{"compound": "non-crystalline InGaZnO4 formed by cooling at 3 kelvin per picosecond", "system": "Zn atom (bonded to 5 O; 3.44 Å from the defect) at interstitial H (charge +1; as a hydroxyl; nearest metals Zn at 2.3 Å, Ga at 2.4 Å, Zn at 2.4 Å, In at 2.6 Å and Zn at 2.7 Å)", "method": "r2SCAN meta-GGA", "remark": "not checked against measurements; a learned potential made the glass; without the cell's charged background, about 0.2 eV higher per unit of positive charge; with the core hole its sign may differ", "initial-state Zn 1s binding-energy shift (relative to its element's mean in the defect-free film) [eV]": -0.22, "initial-state Zn 1s binding-energy shift (relative to the same atom without the defect) [eV]": -0.04}
{"compound": "polar orthorhombic Hf0.5Zr0.5O2 (space group 29) with cation-site Ga at 6.25% and compensating O vacancies on 1.56% of the O sublattice", "system": "-1% biaxially strained (001) film, disorder represented by a single Hf15Zr15Ga2O63 SQS, concerted polarization flip, polar and spacer layers exchanging roles", "method": "r²SCAN+rVV10", "remark": "this method missed its lab check; real films switch at far lower fields", "intrinsic coercive field from the path's steepest slope (forward) [MV/cm]": 8.6, "intrinsic coercive field from the path's steepest slope (backward) [MV/cm]": 6.5}
{"compound": "CH3NC(CH3)(O)NCH3* decomposition to Me-amd* and O* over Ni(111)", "system": "Me-amd: N,N'-dimethylacetamidinate", "method": "RPBE//rev-vdW-DF2", "remark": "not checked against measurements", "reaction energy (each species adsorbed separately) [eV]": -1.43}
{"compound": "the gas-phase dissociation OtBu → tBu + O", "system": "parent molecule: tert-butoxyl radical", "method": "PBE0-D3(BJ)//ωB97X-D3(BJ)", "remark": "not checked against measurements", "bond dissociation energy at 0 K [eV]": 3.85}
{"compound": "gaseous InH2(OSiMe3)", "system": "name: dihydrido(trimethylsiloxo)indium", "method": "ωB97X-D3(BJ)", "zero-point energy [eV]": 3.476}
{"compound": "Mo(110)-(2×1) with 0.5 ML of O in threefold hollow sites", "system": "O atom (bonded to H and C; donating an H bond to O) of intact adsorbed EtCOOH, coverage = 0.89/nm2", "method": "PBEsol ΔSCF on r²SCAN+rVV10 geometries", "remark": "its lab check passed, but had no case like this", "core-level O 1s binding energy (from the Fermi level, calibrated to one measured line) [eV]": 533.34}
{"compound": "amorphous silicon oxycarbide with 9% C and no H (modelled as Si42C10O64)", "system": "one CH4 molecule, at one cell's bottleneck, in a ring of 8 Si, 2 C and 6 O atoms, centred 1.42 Å from the nearest atom of the undisturbed glass, closest contact H to O 2.03 Å", "method": "r²SCAN+rVV10", "remark": "the glass is a bond-switching model", "length of the hop over the barrier [Å]": 8.4, "largest net move of an atom of the glass in the hop over the barrier [Å]": 0.2, "barrier of that single hop from its shallower side (at coarser settings) [eV]": 2.88, "barrier of that single hop from its deeper side (at coarser settings) [eV]": 4.74}
{"compound": "methylated amorphous SiO2 (a model of SiOCH), with 2.8 Si-CH3 and 1.4 OH per nm², carrying the product of Ru(chd)(CO)3 → Ru(chd)(CO)2* + CO", "system": "reaction Ru(chd)(CO)2* + H2 → Ru(chd)(CO)(H2)* + CO, simulation cell cross-section 1.45 nm²", "method": "optB88-vdW//r²SCAN+rVV10", "remark": "not checked against measurements; one patch of a glass that a learned potential made; the slab may have a lower form", "reaction energy (from the separated reactants to the adsorbed products) [eV]": 1.29, "reaction energy (from the separated reactants to the separated products) [eV]": 1.50, "desorption energy of the gaseous product [eV]": 0.21}
{"compound": "the gas-phase dissociative electron attachment e⁻ + SiFI → SiF + I⁻", "method": "ωB97M-V//ωB97X-D3(BJ)", "remark": "not checked against measurements", "thermochemical threshold energy at 0 K [eV]": 0.15}
{"compound": "slab model of the orthorhombic Pca21 Hf0.5Zr0.5O2 (100) surface (free-standing, 2 cation layers)", "system": "c as the polar axis, Hf layers alternating with Zr layers, each surface carrying 2 adsorbed H2O per 26 Å²", "method": "r²SCAN+rVV10", "remark": "not checked against measurements", "mean bond length of OH bound to 2 cations (at the polarization's positive face) [Å]": 2.21, "mean Bader charge of OH bound to 2 cations (at the polarization's positive face) [e]": -0.70, "mean bond length of H2O bound to 1 cation (at the polarization's positive face) [Å]": 2.30, "mean Bader charge of H2O bound to 1 cation (at the polarization's positive face) [e]": 0.02}
{"compound": "homogeneous gas reaction RhCl(PF3)2 + SiF2 → Rh(SiClF2)(PF3)2 (bond insertion)", "method": "ωB97X-D3(BJ)", "Rh-Cl distance (reacting bond in the first reactant) [Å]": 2.26, "Rh-Cl Mayer bond order (reacting bond in the first reactant)": 0.86, "Hirshfeld charge on the Rh in the first reactant [e]": 0.13}
{"compound": "SiHClBr + F⁻ channel of DEA to gaseous SiHFClBr", "method": "CCSD(T)//ωB97X-D3(BJ)", "remark": "not checked against measurements", "thermochemical threshold energy at 0 K [eV]": 3.28}
{"compound": "the gas-phase ion-pair formation e⁻ + Fe(CO)2(NO) → Fe(CO)(NO)⁻ + CO⁺ + e⁻", "method": "B2GP-PLYP-D3(BJ)//ωB97X-D3(BJ)", "remark": "not checked against measurements", "thermochemical threshold energy at 0 K [eV]": 13.88}
{"compound": "CH2CHCHO_ads on copper (111)", "method": "rev-vdW-DF2", "remark": "this method missed its lab check on binding energies", "harmonic free energy of adsorption at 10 Pa (200 °C) [eV]": 0.52, "harmonic free energy of adsorption at 10 Pa (300 °C) [eV]": 0.79, "harmonic free energy of adsorption at 10 Pa (400 °C) [eV]": 1.06}
{"compound": "gaseous Ta(O)Me2", "system": "name: dimethyloxotantalum", "method": "B2GP-PLYP-D3(BJ)//ωB97X-D3(BJ)", "remark": "not checked against measurements", "vertical ionization energy [eV]": 7.67, "adiabatic ionization energy [eV]": 7.18, "vertical electron affinity [eV]": 0.88, "adiabatic electron affinity [eV]": 1.07, "anion vertical detachment energy [eV]": 1.19}
{"compound": "Al3Ti (titanium trialuminide)", "space_group": "I4/mmm, no. 139", "system": "(110) facet, outer planes as cut: Al2/AlTi/Al2/AlTi at depths of 0.0/1.4/2.7/4.1 Å, axes: 3.8 × 3.8 × 8.6 Å", "method": "r²SCAN+rVV10//rev-vdW-DF2", "remark": "not checked against measurements", "work function [eV]": 4.3}